[r2SCAN] InGaZnO4 quenched into the amorphous state at 270 K ps⁻¹, O atom (bonded to 2 In and 1 Zn; 3.05 Å from the defect) at interstitial H (charge -1; as H on metal; nearest metals Ga at 1.6 Å, Ga at 2.3 Å, In at 2.5 Å, Ga at 3.0 Å and Ga at 3.2 Å) (remark: such values missed their lab check; a learned potential made the glass; usually not the lowest form at this charge): C_Q(¹⁷O) = 5.95 MHz, asymmetry parameter of the nuclear quadrupole interaction = 0.81